crystal; case; functional; remark; shortest Si-Ni bond distance [Å]; maximum Si–Ni bond length [Å]; length of the Si–Si bond [Å]; Si–O(ads) bond length [Å]
clean NiSi(010) slab (Miller indices referred to the Pnma cell with b shortest); "surface Si atom (bonded to 4 Ni and Si, and to O of the adsorbate; 0.1 Å above the adsorbate-free surface's top heavy atom) beside intact adsorbed HCOOH, adsorbed at a surface density of 0.89 × 10¹⁴ per cm²"; r2SCAN+rVV10; "the thin slab distorts; the surface is metastable, as it has a lower form"; 2.28; 2.41; 2.48; 1.69